## Ti2PdHg intermetallic (space group No. 129)
r2SCAN results
largest atomic moment: 0.88 μB
magnetisation: 0.00 T
size of the spin polarisation at Fermi level: 0.00 %
lead of parallel spins over the best other order: -8 meV per magnetic atom

## Ba2CeTcO6 (barium cerium technetium oxide) (space group No. 225)
r²SCAN+U results
largest atomic moment: 1.63 μB
magnetisation: 0.00 T
lead of parallel spins over the best other order: -42 meV per magnetic atom